At the r²SCAN+rVV10 with HSE06 band edges level, TiW(110) [bcc (110)] on top of KMgH₃(110) (remark: this method failed a lab check: a barrier's change between two metals on one substrate) shows an electron Schottky barrier of 0.46 eV and a hole Schottky barrier of 3.16 eV. At the r²SCAN with HSE06 band edges level, CoSi on Si(111), with segregated Pt (remark: this method failed its lab check) shows an electron Schottky barrier of 0.65 eV and a hole Schottky barrier of 0.47 eV. At the r²SCAN+rVV10 with HSE06 band edges level, Pbcn Mo2C(010) on P6322 BaAl2O4(0001) (remark: this method failed a lab check: a barrier's change between two metals on one substrate) shows an electron Schottky barrier of 1.59 eV and a hole Schottky barrier of 4.05 eV. At the r²SCAN+rVV10 with HSE06 band edges level, P63/mmc Tc(0001) on P-6m2 InSe(0001) (remark: this method failed a lab check: a barrier's change between two metals on one substrate) shows an electron Schottky barrier of -0.08 eV and a hole Schottky barrier of 1.18 eV. According to r²SCAN with HSE06 band edges, a Cd/6H-SiC(0001̄) Schottky contact (remark: this method failed its lab check) has an electron Schottky barrier of 2.48 eV and a hole Schottky barrier of 0.43 eV. At the r²SCAN+rVV10 with HSE06 band edges level, FeCo(110) on top of KErS₂(101̄4) (remark: this method failed a lab check: a barrier's change between two metals on one substrate; 4f levels left out) shows an electron Schottky barrier of 0.64 eV and a hole Schottky barrier of 2.56 eV. According to r²SCAN+rVV10 with HSE06 band edges, a film of Li(110) on Hf-terminated SrHfO₃(101) has an electron Schottky barrier of 1.02 eV. According to r²SCAN with HSE06 band edges, W on α-Ga2O3(0001) (remark: this method failed its lab check) has an electron Schottky barrier of 0.40 eV and a hole Schottky barrier of 4.22 eV. Experimentally, W on Ga2O3 (β) has a Schottky barrier for electrons of 1.05 eV (unintentionally doped, e-beam evaporated contact, ideality factor 2.68, I-V).